DFT results

## Zn3SSeTe (space group Imm2)
r2SCAN+D3(BJ) results
remark: doubtful: it includes the strain energy of another functional's geometry
ΔH_f: -0.75 eV/atom

## Cs2AcLaS4 (space group P2/m), neutral Ac vacancy, 32-atom cell
r²SCAN results
total spin magnetic moment of the cell: 2.999 μ_B
highest spin magnetic moment among all atomic sites: 0.319 μ_B

## ordered In0.375Ga0.625P0.75As0.25 (space group R3m), neutral In vacancy (site 2 of 3), 48-atom cell
r2SCAN+rVV10 results
remark: doubtful
total spin magnetic moment of the cell: 1 μ_B

## AuSnSb (space group F-43m), neutral native Au interstitial, 24-atom cell, from the pure elements
DFT-LDA results
remark: doubtful: it includes the strain energy of another functional's geometry
formation energy: 0.38 eV

## ordered CdSe0.625Te0.375 (space group P3m1), neutral Se vacancy (site 4 of 5), 48-atom cell
DD-r2SCANH results
theoretical widest gap in the density of states around E_F: 1.358 eV
theoretical electronic gap between occupied and empty levels: 1.358 eV

## MgYAg2 (space group P4/mmm)
GGA-PBEsol results
bulk modulus K: 70 GPa

## AlB2-type MnB2 (space group P6/mmm), Cu substituting for Mn, 1 in 8
GGA-PBEsol results
energy of substitution: 2.73 eV

## HfNbV2O8 (space group Cm)
HSE03 results
highest spin magnetic moment among all atomic sites: 1.415 μ_B

## beta-silicon carbide, Mg replacing Si, 1 in 27
r2SCAN+D3(BJ)-ATM results
energy of substitution: 4.39 eV

## ordered SrPd2Ge1.5Si0.5 (space group P-4m2), neutral Ge vacancy (5-fold site), 30-atom cell, from the pure elements
GGA-PBEsol results
formation energy: 1.99 eV

## Ni6ZnAl8 (space group R-3), neutral O interstitial, 60-atom cell, from the pure elements
GGA-PBEsol results
formation energy: -1.87 eV

## MgRuCoGe(110) (space group F-43m), 6.3 Å film
HSE results
remark: doubtful: the cells may be in different spin or electronic states, so their differences needn't come from the stated change
magnetic moment per atom: 0.37 μ_B/atom